Computed values

monoclinic Ni$_{2}$GeTe$_{5}$ in #11 | r²SCAN+rVV10 | formation energy: -0.2 eV per atom
monoclinic CoMgCuO$_{3}$ in #5 | r²SCAN+U | formation energy: -1.7 eV per atom
CuCdSi3As5 in P1, no spin | r²SCAN+rVV10 | formation energy: -0.1 eV per atom
KCu2Cl4F in P21/c | r²SCAN+rVV10 | formation energy: -1.4 eV per atom
orthorhombic SnSr$_{3}$OSe$_{4}$ in #62 | r²SCAN | formation energy: -1.8 eV per atom
InTaS4 in P21/c | r²SCAN+rVV10 | formation energy: -0.9 eV per atom
monoclinic BiGeSe$_{4}$ in #14 | r²SCAN+rVV10 | formation energy: -0.3 eV per atom
Y2Fe4AlSi3 in Amm2 | r²SCAN | formation energy: -0.5 eV per atom